{"compound": "Mn3CrSe6", "space_group": "R-3", "method": "r2SCAN+rVV10", "bulk modulus [GPa]": 55}